compound & space group & method & volume [Å³/atom] \\
\hline
InB4N5 & R3m & DFT-r2SCAN & 7.6 \\